Computed values

1. aqueous cleavage of the Si-O bond of SiF2-O in the ring SiF2O(SiH2O)4 (a cluster model of SiO2) by H3PO4, 3 further explicit waters, etchant at 1 mol/L, associative path: ωB97M-V/C-PCM//B3LYP-D4 (remark: this method missed its lab check; in ωB97M-V/SMD it lies below a neighboring minimum, so is no barrier from that side) Gibbs free energy of the second transition state (H transfer) relative to the separated reactants at 25 °C 53.7 kJ mol⁻¹
2. rutile TiO2, (101) film strained 25% of the way to the lattice of RhO2, space group P21/c, the ideal rutile cell's axes, single domain at 0 K and fixed strain: r2SCAN+rVV10 with PBEsol's Born charges and ε∞ (remark: this method missed its lab check; functionals disagree over twofold along one direction; undoped rutile TiO2 comes out much too soft) lowest principal value of the static dielectric constant κ 228, intermediate principal static relative permittivity 250, maximum static dielectric eigenvalue ε_max 382
3. Al(C2H5)2(acac) adsorbed on Al-terminated RuAl(100), acac: acetylacetonate: rev-vdW-DF2 ZPE change on adsorption -0.03 eV, adsorbate net charge from Bader charge analysis -1.86 e, Δφ on adsorption at 1.61 nm² per adsorbate 0.09 eV, maximum harmonic vibrational wavenumber of the adsorbate 3050 cm^-1
4. amorphous SiO2 bearing 4.1 Si-CH3 per nm², with adsorbed HfBr4, coverage 0.69 per nm², intact: rev-vdW-DF2//r2SCAN+rVV10 (remark: not checked against measurements; one small patch, and a learned potential made the glass) adsorption energy (negative if bound) -0.71 eV
5. bare (0001)-oriented cobalt surface, surface Co atom (bonded to 9 Co, and to B of the adsorbate; level with the adsorbate-free surface's top heavy atom; one of 3 alike) beside reacted BCl3 (split into BCl (on Co) and 2 × Cl (on Co)), coverage 1.19 per nm²: r2SCAN ΔSCF on r2SCAN+rVV10 geometries (remark: its lab check passed, but had no case like this; other products may be lower; about the mean of a spin-split line) binding energy offset of the cobalt 2p3/2 photoemission peak from the substrate's own peak -0.02 eV, Co 2p3/2 initial-state shift vs. the substrate line -0.05 eV, relaxation contribution to the Co 2p3/2 chemical shift with respect to the substrate peak 0.03 eV
6. gaseous P(CF3)2, name: bis(trifluoromethyl)phosphorus: B2GP-PLYP-D3(BJ)//ωB97X-D3(BJ) (remark: not checked against measurements) first vertical ionization energy 10.76 eV, adiabatic ionization potential with rearrangement of the cation 8.56 eV, vertical electron affinity 2.48 eV, EA_adiab 2.75 eV, first VDE of the corresponding monoanion 2.99 eV
7. amorphous In-Zn-O with In:Zn = 1:1, random atom, defect-free: HSE06 ΔSCF on r2SCAN geometries (remark: not checked against measurements; a learned potential made the glass) avg. ΔBE(O 1s) (32 sites, vs. mean O BE of the defect-free film) -0.03 eV, lowest of 32 site-resolved oxygen 1s binding-energy shifts, with the oxygen mean in the defect-free film taken as zero -0.39 eV, shift in O 1s core-electron binding energy (ΔCEBE) from the O average of the film without defects, maximum of 32 sites 0.51 eV, 1-standard-deviation spread of the O 1s XPS chemical shift over 32 sites 0.29 eV, average O 1s binding energy of the 10 sites bonded to 2 In and 2 Zn minus the average for O in the defect-free film 0.16 eV, average O 1s binding energy of the 9 sites bonded to 3 In and 1 Zn minus the average for O in the defect-free film -0.12 eV
8. amorphous InGaZnO4 with a surface OH density of 6.9 nm⁻², N atom (bonded to 2 C and Hf; accepting an H bond from O; one of 2 alike) of intact adsorbed Hf(NMe2)4, coverage 0.86 per nm²: r2SCAN+rVV10 (remark: one small patch, and a learned potential made the glass; the surface is metastable, as it has a lower form) nitrogen–carbon bond length 1.46 Å, nitrogen–hafnium bond length 2.09 Å, H-to-acceptor distance in the hydrogen bond received from oxygen 1.83 Å, height along the surface normal, measured from the adsorbate-free slab's topmost heavy atom 0.7 Å
9. HfZrO4 (Pc), interstitial H next to interstitial O, an ordered alloy, in its lowest form at each charge: DD-r2SCAN (remark: not checked against measurements) lowest principal elastic dipole moment at charge -1 and E_F = E_v (positive sign: defect expands the lattice) 7.3 eV, middle of the three eigenvalues of the elastic dipole P, charge state q = -1, Fermi level pinned at the VBM, P > 0 for expansion 12.9 eV, elastic dipole tensor, max. principal value (q = -1, E_F at VBM, > 0 for expansion) 19.3 eV
10. bridged organosilica glass (SiCOH) with 25% CH2 and 75% O bridges (simulated as Si32C16O48H32), reaction Si-C + H2O → Si-OH + H-C of one molecule with one Si-C bond, at one 1.86 Å bond picked for a low transition state, with the attacked Si bonded to 3 O and 1 C, and the leaving C to 2 H and 2 Si at angles of 110°, 110° and 112° to the bond: rev-vdW-DF2 on r2SCAN+rVV10 geometries (remark: the same calculation in r2SCAN+rVV10 missed its lab check on reaction energies; the glass is a bond-switching model) ΔE_rxn (vs. free molecule + empty glass, negative = favourable) -0.77 eV
11. SiHCl* dissociation to SiH* + Cl* on Ni-terminated δ-Ni2Si(100) (cell axes ordered b < a < c): r2SCAN+rVV10//rev-vdW-DF2 (remark: not checked against measurements) Δ_rE for separately adsorbed species -0.12 eV
12. gas-phase electron-impact dissociative ionization e + IrI3 → IrI2⁺ + I + 2e: ωB97M-V//ωB97X-D3(BJ) (remark: not checked against measurements; includes a large, rough spin-orbit shift; a ground state's spin is unsure) 0 K thermochemical threshold energy 10.34 eV